DFT results

With HSE06+D3, we obtain for CO2 in Pa-3 an electron effective mass m* of 0.71 m₀.
Calculations on Cs2 Pb1 Te2 in No. 72 (+2.4% equibiaxial strain in (001)) with HSE06 (remark: doubtful) yield an electron effective mass m* of 1.32 m₀.
Calculations on O8 P2 Pb1 Zr1 in No. 12 (keeping the BaZrP2O8 lattice) with LDA (remark: doubtful) yield an electron effective mass m* of 1.22 m₀.
Calculations on Ga2 N7 Sc3 Y2 in No. 160 (pressurized to 6 GPa) with PBEsol (remark: doubtful: the gap is so narrow that the bands may be inverted) yield an electron effective mass m* of 0.32 m₀.
Experiment gives As2 Zn1 (monoclinic, P21/c) an electron mass of 0.35 m_e. With TASK, we obtain for As2 Zn1 in No. 33 an electron effective mass m* of 0.50 m₀.
With SG4, we obtain for Cl2 Hg1 N1 O3 Rb1 in No. 194 (remark: doubtful: it relaxed to a cell whose proportions differ from the given one's by over 8%) an electron effective mass m* of 1.02 m₀.
With TASK, we obtain for Mg1 Pb3 Se4 in No. 166 an electron effective mass m* of 0.27 m₀.
With r²SCAN+D3(BJ), we obtain for ordered Mg0.5Cd0.5Te in No. 38 an electron effective mass m* of 0.18 m₀.
Calculations on Ge1 Hf1 O10 Zr3 in No. 160 with r2SCAN (remark: doubtful) yield an electron effective mass m* of 4.06 m₀.
Calculations on CH4N2S in No. 14 with r²SCAN+D3(BJ) yield an electron effective mass m* of 1.06 m₀.
Calculations on Br4 Fr3 K1 in No. 65 with HSE06 yield an electron effective mass m* of 0.36 m₀.
With TM, we obtain for Cd1 S4 Ti1 Tl2 in No. 121 an electron effective mass m* of 0.33 m₀.